DFT results

At the r2SCAN with HSE06 band edges level, a Ti5Si3 contact to Si(110), with segregated Sb (remark: this method failed its lab check) shows an electron barrier of 0.25 eV and a hole barrier of 0.87 eV.
According to r2SCAN+rVV10 with HSE06 band edges, the V6C5(0001) [P3112]/MnTiO3(0001) [R-3] interface (remark: this method failed a lab check: a barrier's change between two metals on one substrate) has an electron barrier of 2.32 eV and a hole barrier of 1.03 eV.
At the r2SCAN with HSE06 band edges level, TiIr on AlN(0001) (remark: this method failed its lab check) shows an electron barrier of 2.81 eV and a hole barrier of 2.80 eV.
According to r2SCAN+rVV10 with HSE06 band edges, Rh(001)/corundum-structured Al2O3(0001) has an electron barrier of 5.48 eV.